{"formula": "SnGa₅Ti₄", "sg": "#83", "case": "Hg-for-Ga substitution (next to 5 Ga, 1 Sn and 6 Ti), 1 in 15", "xc": "r²SCAN+SOC", "remark": "doubtful: it includes the strain energy of another functional's geometry", "substitution energy [eV]": 0.82}
{"formula": "CdCaK₂Sb₂", "sg": "#115", "case": "In-for-Cd substitution, 1 in 4", "xc": "PET-OMat-S (machine-learned potential)", "substitution energy [eV]": 0.34}
{"formula": "Sr3BiO6", "sg": "R-3", "case": "Sb substituting for Bi, 1 in 4", "xc": "r2SCAN", "remark": "doubtful", "substitution energy [eV]": -2.80}
{"formula": "rock-salt BaO", "sg": "Fm-3m", "case": "Cs substituting for Ba, 1 in 27", "xc": "r²SCAN+D3(BJ)-ATM", "substitution energy [eV]": 4.01}